Simulation summary

| crystal | symmetry | case | theory | remark | CBM depth below vacuum [eV] |
|---|---|---|---|---|---|
| Mg₂AgGaS₄ | I-42m | (100) facet, 8.5-Å-thick slab | DFT (LDA) | - | 4.75 |
| lizardite-1T (Mg₃H₄Si₂O₉) | - | ultrathin sheet, 1L | DFT (LDA) | doubtful | 0.35 |
| ZnSiO₃ | R3m | (11-20) facet, 7.8-Å-thick slab | DFT-PBEsol | - | 4.33 |
| CsAcTe₂ | R-3m | (11-20) facet, 9.7-Å-thick slab | DFT-PBEsol | - | 2.46 |